Simulation summary

With r2SCAN, we obtain for Ge2O (P-3m1, trigonal) (remark: doubtful: it relaxed to a cell whose proportions differ from the given one's by over 8%) a D(E) averaged from about 0.2 eV below to about 0.2 eV above EF of 0.320 states/eV per atom, a ⟨vF⟩ of 10.29 10⁵ m/s, an intraband plasma frequency ωp (isotropic average) of 8.413 eV, a Drude ħω_p (ab-plane component) of 9.627 eV, an unscreened plasma frequency along c of 5.193 eV and a ⟨ρλ⟩ (orientational average) of 8.461 10⁻¹⁶ Ω m². Calculations on the tantalum hafnium carbide Ta3HfC4 (Pm-3m, cubic) with PBE yield a D(E) averaged from about 0.2 eV below to about 0.2 eV above EF of 0.287 states/eV per atom. Calculations on intermetallic TiRhAl2 (P-6m2, hexagonal) (keeping the TiAgAl2 lattice) with r2SCAN yield a D(E) averaged from about 0.2 eV below to about 0.2 eV above EF of 0.797 states/eV per atom, a ⟨vF⟩ of 3.160 10⁵ m/s, an intraband plasma frequency ωp (isotropic average) of 4.274 eV, a Drude ħω_p (ab-plane component) of 4.730 eV, an unscreened plasma frequency along c of 3.171 eV and a ⟨ρλ⟩ (orientational average) of 10.91 10⁻¹⁶ Ω m². Calculations on LiCu2P2 (I4/mmm) with rev-vdW-DF2 yield a D(E) averaged from about 0.2 eV below to about 0.2 eV above EF of 0.195 states/eV per atom. Calculations on ZrAl3 (Pm-3m) (on the lattice of ZrIr3) with PBEsol yield a D(E) averaged from about 0.2 eV below to about 0.2 eV above EF of 0.406 states/eV per atom, a ⟨vF⟩ of 7.540 10⁵ m/s, a Hill shear modulus of 100.6 GPa, an aggregate Young's modulus Y (VRH) of 250.1 GPa, a C11 of 270.3 GPa and a C12 of 108.0 GPa. Experimentally, unstrained ZrAl3 (phase not stated) has a Young's modulus of 196 GPa (phase of the measured sample not explicitly stated). Calculations on B2 IrAl with PBEsol (remark: doubtful) yield a D(E) averaged from about 0.2 eV below to about 0.2 eV above EF of 0.233 states/eV per atom. With PBEsol, we obtain for hcp Tl a D(E) averaged from about 0.2 eV below to about 0.2 eV above EF of 0.423 states/eV per atom, a ⟨vF⟩ of 11.37 10⁵ m/s, a Hill shear modulus of 6.39 GPa, an aggregate Young's modulus Y (VRH) of 18.09 GPa, a C11 of 39.05 GPa and a C12 of 33.62 GPa. Experiment gives it a shear modulus of 2.67 GPa, a Young's modulus of 7.94 GPa (polycrystal, 298 K), a C11 of 41.9 GPa (α-Tl, hcp) and a C12 of 35.4 GPa (single crystal, 300 K). Calculations on SbAl (I4_1/amd, tetragonal) with r2SCAN yield a D(E) averaged from about 0.2 eV below to about 0.2 eV above EF of 0.478 states/eV per atom and a ⟨vF⟩ of 11.46 10⁵ m/s.